Calculations on Ca adatom on free-standing 1L 1H-MoSe2 with a V_Mo + 3V_Se defect complex of adjacent sites, cut from the upper face with HSE06+rVV10 on r2SCAN+rVV10 geometries (remark: the same calculation in r2SCAN+rVV10 missed its lab check) yield an E_bind at the most favourable binding site, free-atom reference, positive when bound of 4.33 eV and a ΔE at the most stable site, relative to an adatom on the defect-free sheet of -3.11 eV.
With r²SCAN, we obtain for an added Mg atom in a-TaN (starting positions at the largest voids, after relaxation, mean over sites) (remark: not checked against measurements; a learned potential made the glass; an estimate, as the glass settled further at some sites) a dissolution energy relative to bulk Mg of 0.40 eV.
Calculations on substitutional Cu on the Si sublattice at the (211) twin boundary in C11b MoSi2 (1 solute atom per 0.85 nm²) with RPBE (remark: not checked against measurements) yield an E_seg,min (from a substitutional site in bulk MoSi2, negative if bound) of -0.63 eV.
With binary-encounter-Bethe (BEB) theory on Hartree-Fock orbitals with an ωB97M-V threshold, we obtain for gaseous Zn(EtCp) (name: (ethylcyclopentadienyl)zinc) (remark: this method missed its lab check) a maximum total electron-impact ionization cross section of 18.9 Å².
Calculations on gaseous Mo(NtBu)Cl (name: (tert-butylimido)chloromolybdenum) with G0W0@ωB97X-D3(BJ)//ωB97X-D3(BJ) (remark: not checked against measurements) yield a vertical ionization energy from occupied level 1 (counted from the HOMO, degenerate levels as one) of 8.1 eV, a vertical ionization energy from occupied level 2 (counted from the HOMO, degenerate levels as one) of 9.0 eV, a vertical ionization energy from occupied level 3 (counted from the HOMO, degenerate levels as one) of 10.2 eV, a vertical ionization energy from occupied level 4 (counted from the HOMO, degenerate levels as one) of 10.3 eV, a vertical ionization energy from occupied level 5 (counted from the HOMO, degenerate levels as one) of 11.3 eV and a vertical ionization energy from occupied level 6 (counted from the HOMO, degenerate levels as one) of 11.6 eV.
With HISS, we obtain for a Se vacancy with added 2 F near the interface of amorphous Al2O3 on monolayer WSe2 (1.6 Å into the monolayer WSe2 from interface 1) (remark: one site in one model; the passivant doesn't stay bonded at the defect; includes a wider rearrangement of the stack; the same calculation in HSE06 missed its lab check) an E_t − E_V (-1/-3, ML WSe2) of 1.58 eV.
Calculations on polar orthorhombic (Pca21) Hf0.75Zr0.25O2 with Ba on 6.25% of the cation sites and compensating vacancies on 3.12% of the O sites (stress-free, one quasi-random Hf23Zr7Ba2O62 cell) with HSE06 (remark: not checked against measurements) yield a polycrystalline bulk modulus in the Hill approximation of 182 GPa and an isotropic aggregate shear modulus, (G_V + G_R)/2 of 97 GPa.
Calculations on the complex formed by hydrogen at an interstitial site and a scandium dopant on a hafnium site in HfO4Zr in Pc (polar orthorhombic phase, Hf and Zr in alternate (001) planes, charge -1, spin 1/2, about C1 symmetry, nucleus: Hf with 7 O at 2.04 to 2.28 Å and 1 H at 2.42 Å, 3.36 Å from the atom with the most spin) with HSE06 (remark: hardly checked against measurements for such a metal; this charge is never the stable one; the isotropic part lacks core polarization) yield an A_iso(¹⁷⁷Hf) of -10.4 MHz and a dipolar ¹⁷⁷Hf hyperfine coupling constant T (A∥ = a_iso + 2T) of 1.31 MHz.
With rev-vdW-DF2//r2SCAN+rVV10, we obtain for the removal of one surface atom as ZrCl(g) on Cl-covered ZrN(100) at a coverage of 7.2 Cl atoms/nm², starting from the clean surface (0.84 nm² surface cell) (remark: not checked against measurements; an upper bound) a removal energy of the most easily removed site found, with surface species providing any ligands of 8.28 eV.
Calculations on a free-standing (101) film of 6 cation layers cut from tetragonal (P42/nmc) ZrO2 (indexed on a 3.6 × 3.6 × 5.2 Å cell, bare, doped with 2 Nd for Zr and 1 O vacancy per 45 Å² cell, dopants in the outermost cation layer) with r2SCAN on r2SCAN+rVV10 geometries (remark: not checked against measurements) yield a Nd substitution energy, hexagonal Nd2O3 consumed and monoclinic ZrO2 produced of -0.887 eV per Nd and a doping-induced shift of the dopant-side vacuum level relative to the far-side vacuum level of -0.25 eV.
With r²SCAN, we obtain for interstitial C next to interstitial C in C in Fd-3m (charge 0, C1 symmetry, local vibrational mode: the highest of 5 found about its light atoms) (remark: the defect has a further local mode, which wasn't calculated) a wave number within the harmonic approximation of 1989 cm-1, a wavenumber ν̃ in the harmonic approximation with both defect C atoms labelled with C-13 instead of C-12 of 1955 cm-1 and a wavenumber ν̃ in the harmonic approximation (C-13 replacing one C-12 atom 1.28 Å away from the defect's C) of 1961 cm-1.
Calculations on interstitial iodine (I_i) diffusion in cubic CTa in Fm-3m (I_C at rest (C ejected), p(I2) = 1 bar, infinite dilution, compound formation suppressed) with r2SCAN + harmonic transition-state theory (remark: not checked against measurements; the small cell strains the interstitial, raising its energy; the small cell strains the saddle, raising its energy; a lower path may have been missed) yield a log10 permeability in atoms/(m·s) at 100 °C of -246.9, a log10 permeability in atoms/(m·s) at 400 °C of -129.1 and a log10 permeability in atoms/(m·s) at 800 °C of -74.5.
Calculations on an O atom (neighbours Zn at 1.98 Å (which has 4 O), Ga at 2.05 Å (4 O), In at 2.12 Å (6 O), Zn at 2.13 Å (5 O); 2.41 Å from the defect) at interstitial H (charge -1; as H on metal; nearest metals Ga at 1.6 Å, In at 1.9 Å, Zn at 2.7 Å, Zn at 3.0 Å and Ga at 3.2 Å) in a-InGaZnO (In:Ga:Zn = 2:1:3) with r²SCAN (remark: not checked against measurements; a learned potential made the glass; usually not the lowest form at this charge; without the cell's charged background, about 0.2 eV higher per unit of positive charge; with the core hole its sign may differ) yield an initial-state oxygen 1s core-electron binding energy minus its mean value in the film without defects of -0.66 eV and an initial-state oxygen 1s core-electron binding energy minus that of the same atom without the defect of -0.97 eV.
Calculations on the reaction Co(acac)2(g) → Co(s) + 3 C2H4(g) + 4 CO(g) + H2(g) (acac: acetylacetonate) with RPBE//rev-vdW-DF2 (remark: this method missed its lab check, putting depositions too far uphill) yield an electronic energy of reaction of 5.10 eV, a reaction free energy at 200 °C with each gas at 1 bar of -0.83 eV, a reaction free energy at 300 °C with each gas at 1 bar of -1.91 eV and a reaction free energy at 400 °C with each gas at 1 bar of -2.98 eV.
Calculations on the complex formed by a substitutional tin impurity and a substitutional gold impurity in Si (minimum-energy configuration at every charge state) with HSE06 (remark: the spin is unsure) yield an ε(0/-1) − E_VBM at ΔV/V = -1.5% (hydrostatic) of 0.766 eV, an ε(0/-1) − E_VBM at ΔV/V = +1.5% (hydrostatic) of 0.774 eV, a (0/-1) transition level above the valence band maximum under -2% biaxial (001) in-plane strain, for the lowest-energy orientation of 0.730 eV, a (0/-1) transition level above the valence band maximum under +2% biaxial (001) in-plane strain, for the lowest-energy orientation of 0.563 eV, a thermodynamic transition level (0/-1) relative to the valence band maximum, uniaxial stress along [110] giving -1% strain, energetically preferred orientation of 0.652 eV and a thermodynamic transition level (0/-1) relative to the valence band maximum, uniaxial stress along [110] giving +1% strain, energetically preferred orientation of 0.767 eV.
With r2SCAN on r2SCAN+rVV10 geometries, we obtain for a Br atom (no bond to the surface; accepting 2 H bonds from N) of reacted HBr (split into Br (with no bond to the surface) and H (on N)) on a-Si3N4 carrying 4.3 F and 4.3 NH per square nanometre (adsorbate coverage of 0.86 per nm²) (remark: one small patch, and a learned potential made the glass; the surface is metastable, as it has a lower form; other products may be lower) a ground-state Bader charge of Br of -0.71 e, a Bader charge on Br in the core-hole state, including the charge of the hole of 0.08 e and a change in adsorbate Bader electron population from the ground state to the core-hole state (overestimates electron transfer) of 0.21.
With r2SCAN on HSE06 geometries, we obtain for B on Mg's site next to interstitial H in MgO in Fm-3m (charge +1, spin 1/2, about Cs symmetry, nucleus: O with 1 B at 1.47 Å and 4 Mg at 2.12 to 2.24 Å, 1.47 Å from the atom with the most spin) (remark: this charge is never the stable one; in a test radical the isotropic part was over 25% off the all-electron value) a ¹⁷O A_iso of -22.3 MHz and an anisotropic ¹⁷O hyperfine coupling constant b (A∥ = a + 2b) of -5.31 MHz.
Calculations on NiSi thermal ALD (NiCl2 pulse, then Si2H6 pulse) on the Ni/Si-terminated (010) face of NiSi, axes b < a < c (doses: 10 Pa for 2 s then 100 Pa for 10 s, with 5 s purges) with a mean-field microkinetic model on rev-vdW-DF2 (worse than guessing on published processes) (remark: this model missed its lab check; growth may be false or begin too cold, as the functionals may put it too far downhill; growth from the precursor alone may be false; some by-products' volatility is assumed; saturation is unsure, as dense layers rebuild the surface; unlimited, CVD-like growth from an endless supply of gas, off the film's composition; the amount may depend on the film's assumed reach) yield a net per-cycle Ni growth at 400 °C of 57 atoms/nm² and a net per-cycle Si growth at 400 °C of 110 atoms/nm².
Calculations on gaseous RuOF4 (name: tetrafluorooxoruthenium) with binary-encounter-Bethe (BEB) theory on G0W0 levels//ωB97X-D3(BJ) (remark: not checked against measurements) yield a rate coefficient for ionization by electron impact (Maxwell–Boltzmann distribution, k_BT_e = 2 eV) of 3.5e-17 m³/s, a rate coefficient for ionization by electron impact (Maxwell–Boltzmann distribution, k_BT_e = 3 eV) of 5.4e-16 m³/s, a rate coefficient for ionization by electron impact (Maxwell–Boltzmann distribution, k_BT_e = 5 eV) of 5.8e-15 m³/s and a rate coefficient for ionization by electron impact (Maxwell–Boltzmann distribution, k_BT_e = 10 eV) of 4.5e-14 m³/s.
Calculations on interstitial C next to a vacancy of Ni in Ni3Si in Pm-3m with PBEsol (remark: not checked against measurements) yield a formation energy relative to the most stable C site in the extreme Ni-rich limit, where a native defect has zero formation energy of 1.41 eV, a formation energy relative to the most stable C site in the extreme Si-rich limit, where a native defect has zero formation energy of 0.81 eV and a formation energy relative to the most stable C site, at the midpoint of the chemical potential range of 1.11 eV.
With RPBE//rev-vdW-DF2, we obtain for RuCl4(ads) → RuCl3(ads) + Cl(ads) on Ru(0001) at a C2H5 precoverage of 4.9 nm⁻² (surface cell area 1.02 nm²) (remark: the layer has a lower arrangement that the search missed; the barrier may be too high, as the path starts above the reactants' lowest state; the layer rearranges into a higher form than its reference, and a lower one may exist; the search may have missed a lower arrangement of the layer) a TS energy shift, covered minus clean surface, gas-referenced of 3.35 eV.
With r2SCAN+rVV10, we obtain for a Si atom (bonded to 3 H and N, and to O of the surface) of intact adsorbed SiH3(NiPr2) on bare monoclinic HfO2(-111) (coverage 0.76 per nm²) (remark: at best metastable, as a reacted form is lower) a shortest Si-H bond distance of 1.49 Å, a largest bond length d(Si–H) of 1.59 Å, a Si–N bond length of 1.86 Å, an adsorbate–surface Si–O bond length of 1.78 Å and a height above the topmost non-hydrogen atom of the adsorbate-free surface of 1.5 Å.
Calculations on the reaction NH3(g) → NH2* + H* (dissociative adsorption) at the two atoms of one dimer (bare As and bare As) on bare GaAs (001) slab with a c(4×4)β surface reconstruction (dimer located midway along its block, lateral cell area 1.28 nm²) with RPBE//r2SCAN+rVV10 (remark: not checked against measurements; other bonds change too) yield a reaction energy ΔE, separated reactants → product of 1.94 eV.
With HSE06, we obtain for interstitial H near the interface of amorphous HfO2 on amorphous Al2O3 (1.9 Å into the amorphous Al2O3 from interface 1, bonded to 1 O at charge +1, bonded to 2 Al at charge -1) (remark: one site in one model) a total spin magnetic moment (q = -1) of 0.00 μ_B, a shortest bond distance from the H atom, to a neighbouring Al, charge state -1 of 1.621 Å and an intrinsic atomic orbital (IAO) partial charge of H in charge state -1 of -0.23 e.
Calculations on a surface W atom (bonded to H and 10 W; level with the adsorbate-free surface's top heavy atom; one of 2 alike) beside the adsorbed product of the step BH3 → BH2* + H* on bare W(110) (coverage 0.88 per nm²) with r2SCAN on r2SCAN+rVV10 geometries (remark: the product may have lower forms) yield a ground-state Bader charge of W of 0.12 e, a Bader charge on W in the core-hole state, including the charge of the hole of -0.46 e and a highest minus lowest initial-state W 4f7/2 core-level shift (CLS) among like atoms of 0.06 eV.
Calculations on O3 adsorbed on the Rh(100) surface with detailed balance with unit sticking on RPBE//rev-vdW-DF2 (remark: the same calculation in rev-vdW-DF2 missed its lab check on binding energies; a stray imaginary mode, so a lower structure may lie near; some starts fell apart, so it may be short-lived) yield a log10 of the rate constant for desorption in s⁻¹ at 200 °C of -5.9, a log10 of the rate constant for desorption in s⁻¹ at 300 °C of -2.1 and a log10 of the rate constant for desorption in s⁻¹ at 400 °C of 0.5.
With r2SCAN+rVV10, we obtain for the reaction O-H* + O-Ti(OtBu)3* → (O)2Ti(OtBu)2* + tBuOH (later ligand exchange; following O-H* + Ti(OtBu)4 → O-Ti(OtBu)3* + tBuOH; the grafted Ti is bonded to one O and one OH of the surface) on hydroxylated TiO2 (anatase) (001), 4.7 terminal OH/nm^2 (1.28 nm² surface cell) a net charge of the reacting Ti atom from Bader analysis of the transition state of 2.31 e.
With PW6B95-D3(BJ)//ωB97X-D3(BJ), we obtain for an intermediate of the gas-phase ligand exchange Rh(EtCp)(cod) + Al(CH3)3 → Rh(CH3)(cod) + Al(EtCp)(CH3)2 (singlet, with both the old and the new bonds; cod: 1,5-cyclooctadiene) (remark: not checked against measurements) an enthalpy relative to the separated reactants at 298 K of 14.0 kJ mol⁻¹.
With HSE06, we obtain for Ga_As near the pseudomorphic In0.5Ga0.5As/InP(001) heterointerface (z = 9.6 Å into In0.5Ga0.5As, with z = 0 at interface 2, site surrounded by 2 Ga and 2 In nearest neighbours) (remark: one site in one model; this method missed its lab check) an isotropic 69Ga hyperfine parameter at the most spin-polarized atom in charge state -1 of -2.4 MHz.
Calculations on the complex formed by a scandium vacancy defect and a zirconium dopant on a scandium site in cubic O3Sc2 (minimum-energy configuration at every charge state) with r²SCAN (remark: not checked against measurements) yield a relaxation volume in charge state -2 with the Fermi level at the valence band maximum of 8.8 Å³, a relaxation volume for q = -2, E_F at the CBM of 6.2 Å³, a lower bound over defect orientations of the formation energy change per unit tensile biaxial strain in the (001) plane, charge -2, Fermi level at VBM of -116 meV/%, a largest (most positive) strain derivative of the formation energy among defect orientations, (001) biaxial tension, charge state -2, Fermi level at the valence band maximum of -107 meV/%, a strain derivative of the defect formation energy for uniaxial stress along [110] (tensile strain positive), charge state -2, E_F at the VBM, minimum over defect orientations of -79 meV/% and a max ∂E_form/∂ε for [110] uniaxial stress, tension positive, maximum taken over orientations, charge state q = -2, ε_F = VBM of -2 meV/%.
Calculations on the gas-phase reaction [AlMe2Et]2 → 2 AlMe2Et with a collision-limit estimate on PBE0-D3(BJ) (remark: not checked against measurements) yield an upper-limit estimate of log10(k_∞ / s⁻¹) at T = 200 °C of 10.7 and an upper-limit estimate of log10(k_∞ / s⁻¹) at T = 300 °C of 12.5.
With RPBE//r2SCAN+rVV10, we obtain for the etch step *ReBr3 + *Br → ReBr4(g) (the Re is an adatom, and takes Br from the terrace) on Re(0001) with 3.8 Br per nm² on its terrace (1.05 nm² cell) (remark: not checked against measurements; other bonds change too) a reaction energy to the adsorbed products, before desorption of 0.27 eV.